* BeCdTe2 (No. 122), (103) slab: r2SCAN+rVV10 surface energy per unit area 0.59 J m-2
* Sc2SbTe (No. 194), (10-10) slab: r²SCAN surface energy per unit area 0.70 J m-2
* GaCoFe3 (No. 8), (20-1) slab: r2SCAN+rVV10 surface energy per unit area 2.31 J m-2
* Heusler MnCo2Sb (No. 225), (210) slab: r²SCAN surface energy per unit area 1.82 J m-2
* Ca2Ge7O16 (P-4b2), (201) surface: r²SCAN surface energy per unit area 1.07 J m-2
* Bi6In2Ba5 (No. 55), (130) slab: r2SCAN+rVV10 surface energy per unit area 0.57 J m-2
* Zr13Zn2 (P-1), (001) surface: r²SCAN surface energy per unit area 1.72 J m-2
* Ba2CaIrO6 (Fm-3m), (111) surface: r²SCAN surface energy per unit area 1.16 J m-2
* AlHg2CuTe4 (No. 121), (110) slab: r²SCAN surface energy per unit area 0.27 J m-2
* TiZr2N3 (No. 71), (103) slab: r²SCAN surface energy per unit area 1.51 J m-2
* GeAs4Se8 (No. 216), (311) slab: r2SCAN+rVV10 surface energy per unit area 0.30 J m-2
* KVO3 (Pbcm), (130) surface: r2SCAN+rVV10 surface energy per unit area 0.48 J m-2
* CdBeGe2P4 (No. 82), (103) slab: r²SCAN (remark: may be polar) surface energy per unit area 0.87 J m-2
* Sc2Sb (No. 129), (001) slab: r²SCAN surface energy per unit area 0.84 J m-2
* Ni8LaSrB2 (No. 191), (11-23) slab, non-spin-polarized: r²SCAN surface energy per unit area 1.73 J m-2
* fluorite-type platinum dialuminide (No. 225), (110) slab: r²SCAN surface energy per unit area 1.50 J m-2
* SrZnIn3 (I4mm), (112) surface: r²SCAN surface energy per unit area 0.63 J m-2
* neodymium orthoantimonate (No. 15), (021) slab: r²SCAN surface energy per unit area 0.96 J m-2
* titanyl sulfate (No. 15), (001) slab: r2SCAN+rVV10 surface energy per unit area 0.83 J m-2
* Zn4Si2O7(OH)2·H2O (Imm2), (100) surface: r²SCAN surface energy per unit area 0.74 J m-2
* Mo17CrN36 (No. 160), (0001) slab, non-spin-polarized: r²SCAN (remark: may be polar) surface energy per unit area 2.07 J m-2
* Sc5Zr3N8 (R-3m), (01-12) surface: r²SCAN surface energy per unit area 1.51 J m-2
* BaLu2Te4 (Pnma), (101) surface: r2SCAN+rVV10 surface energy per unit area 0.74 J m-2
* Ga2Cu2TeS3 (No. 5), (20-1) slab: r²SCAN surface energy per unit area 0.44 J m-2
* W2Si (No. 70), (101) slab: GGA-PBEsol surface energy per unit area 2.72 J m-2
* Cu15Zn4In (P4/mmm), (112) surface: r²SCAN surface energy per unit area 1.49 J m-2
* MS2-lithium monoboride (No. 194), (0001) slab: r²SCAN surface energy per unit area 0.18 J m-2
* Rb4MgCl6 (R-3c), (11-20) surface: r2SCAN+rVV10 surface energy per unit area 0.25 J m-2
* Ti3Nb13 (Amm2), (010) surface: r²SCAN surface energy per unit area 2.14 J m-2
* Ga4NiY (No. 63), (010) slab, non-spin-polarized: r²SCAN surface energy per unit area 1.15 J m-2
* Hg3Mg8PbSe12 (No. 1), (10-1) slab: r²SCAN surface energy per unit area 0.33 J m-2
* Cr3Ta3N (No. 227), (110) slab, non-spin-polarized: GGA-PBEsol surface energy per unit area 3.30 J m-2